DFT results

The (110) surface plane of orthorhombic La2AgCu (space group Pmc21) (11.0 Å thin film) was studied in BEEF-vdW (remark: doubtful: it includes the strain energy of another functional's geometry), where its surface energy equals 0.96 J/m2.

The (100) surface plane of tetragonal LaScRhSi2 (space group I-4m2) (4.2 Å thin film) was studied in HSE06 (remark: doubtful: it includes the strain energy of another functional's geometry), where its surface energy equals 1.36 J/m2.

The (111) surface of PtCu3 (space group Pm-3m) (10.6 Å film) was studied in PET-MAD-S 1.6 (machine-learned potential), where its surface energy equals 1.70 J/m2.

The (101) surface plane of tetragonal Cs2IrCl4Br2 (space group I4/mmm) (11.9 Å thin film) was studied in r2SCAN, where its surface energy equals 0.08 J/m2.

The (101) surface plane of tetragonal Mg2Pd (space group I4/mcm) (4.2 Å thin film) was studied in PET-OMAD-S (machine-learned potential), where its surface energy equals 1.00 J/m2.

Within SevenNet-l3i5 (machine-learned potential), the (010) surface plane of monoclinic In3GaPSb3 (space group Cm) (8.8 Å thin film) is found to have a surface energy of 0.36 J/m2.

Within HSE12s, the (11-20) surface of Ti2SnN (space group R3m) (9.2 Å film) (remark: doubtful: it includes the strain energy of another functional's geometry) is found to have a surface energy of 1.43 J/m2.

Within PBEsol, the (010) surface plane of monoclinic Sr2ScBiO6 (space group P21/c) (5.8 Å thin film) is found to have a surface energy of 1.10 J/m2.